an O vacancy with 2 La in place of 2 Hf beside it near the interface of amorphous HfO2 on amorphous In2O3, 1.0 Å into the amorphous HfO2 from interface 1 by HISS (remark: one site in one model; the same calculation in HSE06 missed its lab check) → Fermi level above the amorphous In2O3 VBM at which charge states +2 and 0 have equal formation energy 1.79 eV
ZrB2 (space group P6/mmm), Co migration by the vacancy mechanism, on Zr's site, paired with a vacancy of Zr by PBEsol on r2SCAN geometries (remark: not checked against measurements; may not be converged with the cell's size) → impurity–vacancy binding energy (positive if attractive) 0.09 eV
bare Mo(110) versus α-cristobalite SiO2(101) with 4.9 single silanols per nm², initial uptake of MoCl5 after the inhibitor aniline (100 Pa; a layer with a one-molecule gap in each cell wherever it stays), precursor at 10 Pa by transition-state theory on optB88-vdW//r2SCAN+rVV10 (no better than guessing on published processes) (remark: r2SCAN+rVV10 missed its lab check on sticking probabilities; first steps on ideal surfaces, not a film's selectivity; this approach missed its lab check on selectivity; uptake on Mo(110) may be too high; uptake on hydroxylated cristobalite may be too high) → log10 of the uptake rate on Mo(110) over that on hydroxylated cristobalite (250 °C) 0.0, log10 of the uptake rate on Mo(110) over that on hydroxylated cristobalite (400 °C) 0.0, log10 of the uptake rate on Mo(110) over that on hydroxylated cristobalite (550 °C) 0.1
bare (0001) face of cobalt, reaction [C5H14NSi]* + MoO2Cl2 → Cl* + [C5H14NSi]MoO2Cl* at a full inhibitor layer of (dimethylamino)trimethylsilane (bound by SiMe3(NMe2) → SiC5H14N* + ½ H2; 2.0 per nm²), less one molecule per cell,, 1.47 nm² surface unit cell, gas-phase pressure of 10 Pa by transition-state theory on optB88-vdW//r2SCAN+rVV10 (remark: not checked against measurements; other bonds change too; the product can fall back, so it assumes a further step that takes 1 s; with estimated vibrations) → log10 of the net rate per site in s⁻¹ at 250 °C, ignoring competing reactions 0.0, log10 of the net rate per site in s⁻¹ at 400 °C, ignoring competing reactions 0.0, log10 of the net rate per site in s⁻¹ at 550 °C, ignoring competing reactions 0.0
tetragonal lead titanium oxide, Si-on-Pb substitution by DD-RSH-CAM (remark: a lower state may be missing) → zero-phonon transition energy for hole capture by the q = +1 defect 2.89 eV, relaxation energy for hole capture in charge state +1 1.91 eV, mean energy of the phonons coupled to hole capture by a centre of charge +1 61 meV, Huang–Rhys factor (lower bound) for hole capture in the +1 charge state 31.2, ΔEb (classical, nonradiative hole capture, q = +1) 0.13 eV, peak emission energy Eem for hole capture at charge +1 (if radiative) 0.98 eV
a (001) superlattice of rock-salt MgO and CaO, 2 and 2 cation planes in turn, stress-free, space group P4/nmm, pseudocubic axes a ≤ b by PBEsol on r2SCAN+rVV10 geometries (remark: not checked against measurements) → site-averaged aa component of the Mg Born effective charge tensor 2.07 e, mean Born effective charge Z*bb of Mg 2.07 e, avg. Mg Born effective charge (BEC, cc component) 2.07 e, site-averaged aa component of the Ca Born effective charge tensor 2.39 e, mean Born effective charge Z*bb of Ca 2.39 e, avg. Ca Born effective charge (BEC, cc component) 2.24 e
gaseous tetramethoxotin (Sn(OMe)4), Sn atom (bonded to 4 O), molecule in vacuo by r2SCAN+rVV10 → interatomic distance between bonded Sn and O atoms 1.95 Å
bare Mo(110) versus amorphous Si3N4 with 4.3 NH2 and 4.3 NH per nm², initial uptake of tricarbonyl(cycloheptatriene)molybdenum after the inhibitor butanal (100 Pa; a full layer wherever it stays), precursor at 10 Pa by transition-state theory on optB88-vdW//r2SCAN+rVV10 (no better than guessing on published processes) (remark: r2SCAN+rVV10 missed its lab check on sticking probabilities; first steps on ideal surfaces, not a film's selectivity; one patch of a glass that a learned potential made; the slab has a lower form; this approach missed its lab check on selectivity; uptake on Mo(110) may be too low) → orders of magnitude by which uptake on Mo(110) is faster than on Si3N4 at 150 °C -33.5, orders of magnitude by which uptake on Mo(110) is faster than on Si3N4 at 250 °C -27.6, orders of magnitude by which uptake on Mo(110) is faster than on Si3N4 at 350 °C -23.6
amorphous InGaZnO4 of low density (5.53 g/cm³), Ga atom (bonded to 4 O; 3.19 Å from the defect) at an O vacancy holding one H (charge -1; as H on metal; the missing O was bonded to 2 In and 1 Ga; nearest metals In at 1.4 Å, In at 2.1 Å, Ga at 2.7 Å, Ga at 3.2 Å and Zn at 3.2 Å) by LAK on r2SCAN geometries (remark: such values missed their lab check; a learned potential made the glass; it may ionize in a larger cell; metals trap two of the electrons, and in HSE06 such forms are almost never as stable as charge +1) → nuclear quadrupole coupling constant C_Q of ⁷¹Ga -11.2 MHz
(01-12) surface of α-AlF3 at its pentacoordinate site, reaction Al(acnac)* + 2 F* → Al vacancy + AlF2(acnac)(g) (acnac = 4-iminopent-2-en-2-olate) at a top Al atom (originally bonded to 5 F), periodic surface cell, 1.92 nm² in area by ωB97M-V//r2SCAN+rVV10 (remark: not checked against measurements) → desorption energy of the volatile etch product 5.53 eV
free-standing (110) film of 10 cation layers cut from zinc blende (F-43m) AlN, Miller indices referred to a 4.4 × 4.4 × 4.4 Å cell, clean surface by r2SCAN+rVV10 (remark: the same calculation in HSE06 missed its lab check; the k-mesh can miss a band edge) → bulk-referenced ionization potential (average of the two surfaces) 6.43 eV
Sr4Ti3O10 (Ruddlesden-Popper), stress-free, space group Cmce, the ideal Ruddlesden-Popper cell's axes a ≤ b by r2SCAN+rVV10 (remark: not checked against measurements; its symmetry isn't settled) → mean octahedron–anion–octahedron bond angle 178.4 °
bare Ru(0001), reaction Hf(OtBu)4 → C16H35HfO4* + H* (by C-H scission; Hf(OtBu)4 = tetrakis(tert-butoxo)hafnium) at a full inhibitor layer of (dimethylamino)trimethylsilane (bound by SiMe3(NMe2) → SiC5H14N* + ½ H2; 1.9 per nm²), 1.57 nm² cell by rev-vdW-DF2//r2SCAN+rVV10 (remark: not checked against measurements; an unconfirmed saddle; the inhibitors move aside, over an unknown barrier) → ETS relative to the separated reactants 0.77 eV, transition-state energy relative to the adsorbed state 0.89 eV, change in transition-state energy due to the inhibitor (inhibited − uninhibited, most favorable site on each) 2.31 eV
wurtzite Al0.75Sc0.25N with La on 16.7% of the cation sites, (0001) film at +3% biaxial strain, one quasi-random Al28Sc12La8N48 cell by r2SCAN+rVV10 (remark: this method missed its lab check) → optical dielectric constant normal to the c-axis 5.71, electronic dielectric constant along [0001] 5.86
gas-phase reaction In(NCO)3 → In(NCO)2 + NCO by PBE0-D3(BJ) → In-N internuclear distance to the outgoing ligand in the undissociated reactant 2.000 Å, total Mayer-Wiberg bond order to the leaving ligand 0.76, relaxed force constant of the bond that breaks 270 N/m, q_Bader(LG), reactant (LG = leaving group) -0.61 e, electronic dissociation energy to frozen fragments 359 kJ mol⁻¹
clean GaN(0001)-2×2 with Ga adatoms, band of the bend of GaH bonded to three N (mixed with the wag of H bonded to two Ga; 2 modes per cell) at the reacting site after the step H2(g) → H* + H* (at an adatom and the nearest rest atom (bare Ga and bare Ga)), 1.0 nm² cell by r2SCAN+rVV10 (remark: the product may have lower forms; less sure, as it couples to atoms that were held) → intensity-weighted mean harmonic frequency 584 cm^-1, harmonic band position after H → D exchange 414 cm^-1